{"formula": "InGaZnO4", "sg": "P2/m", "case": "Al on Zn's site next to a vacancy of In, with its cations ordered, on the In site with 6 O neighbours at a mean 2.19 Å, net spin 2 μB at charge 0 and 1 μB at charge -1", "xc": "DD-r2SCAN", "remark": "one charge is never the lowest (negative U); the same atoms are lower as another defect; the spin is unsure", "total mass-weighted distortion ΔQ (0/-1) [amu^½ Å]": 3.57, "maximum atomic displacement between charge states 0 and -1 [Å]": 0.21}
{"formula": "alpha-gallium oxide", "case": "Li on the Ga site", "xc": "DD-RSH-CAM", "nearest-neighbor Li-O distance (charge state +3) [Å]": 1.78, "Li dopant offset from the lattice site at q = +3 [Å]": 0.57, "nearest-neighbor Li-O distance (charge state 0) [Å]": 1.89, "Li dopant offset from the lattice site at q = 0 [Å]": 0.31, "nearest-neighbor Li-O distance (charge state -2) [Å]": 1.99, "Li dopant offset from the lattice site at q = -2 [Å]": 0.11}